Calculated properties

Task: estimate the PBE+D3(BJ) result for TiSSe (Imm2).
Answer: crystal density 4.460 g/cc, mean nearest-neighbour distance 2.463 Å, a-axis length 3.382 Å, lattice constant b 23.99 Å, lattice parameter c 5.834 Å and mean distance d_avg of the 6 nearest atoms from the Ti site 2.494 Å

Task: estimate the r²SCAN+D3(BJ) result for MgAl2 (Fmmm).
Answer: calculated energy gap 0.0 eV

Q: What does DFT-PBEsol give for Al5N2P2As (I-4m2)?
A: The ΔHf is -0.6 eV per atom.

Q: What does DFT (LDA) give for In2PAs (Cm) (-1% uniaxial deformation along [100])?
A: The cell volume per atom is 26 Å³ per atom.

Task: estimate the HSE06+D3(BJ) result for LiBiCl6 (R-3) (+2% uniaxial strain along [0001]).
Answer: calculated energy gap 1.8 eV

Task: estimate the DFT-PBE result for HfTi2SiO8 (Pmm2) (lattice parameters set to HfTi2GeO8 values).
Answer: calculated minimum direct energy gap 1.996 eV

Task: estimate the DFT-PBE result for PdCuPtSn (F-43m).
Answer: ΔHf -0.4 eV per atom

Task: estimate the DFT-PBEsol result for SnZnTe2 (R-3m) (at 3 GPa).
Answer: a-axis length 4.118 Å, lattice parameter c 20.45 Å, crystal density 7.287 g/cc, mean nearest-neighbour distance 2.874 Å, minimum distance from Te to its nearest neighbors 2.818 Å and longest Te–neighbour distance in the first coordination sphere 3.040 Å

Task: estimate the GFN1-xTB (tight binding) result for GeSi2N4 (Pm) (+3% uniaxial deformation along [010]).
Answer: strain energy 9.494 meV/atom and uniaxial stress σ (positive in tension) 8.511 GPa

Task: estimate the MACE-MPA-0 (machine-learned potential) result for SrGaGeH (P3m1).
Answer: single-crystal elastic constant C44 35.76 GPa, Poisson's ratio (Hill) 0.212, isotropic aggregate VP 4.213 km/s, polycrystalline transverse sound velocity 2.547 km/s and θD^el 313.2 K

Task: estimate the DFT-PBE result for MnCoB2 (Pmn21) (-2.4% uniaxial deformation along [001]).
Answer: longest B–neighbour distance in the first coordination sphere 1.821 Å and average Poisson strain 0.742 %

Task: estimate the HSE06@PBE result for Zr3Si3N8 (P-6) (on the lattice of Ge3Si3N8) (remark: doubtful: a control may not isolate what it is meant to, or may not be quite as described).
Answer: calculated energy gap 2.2 eV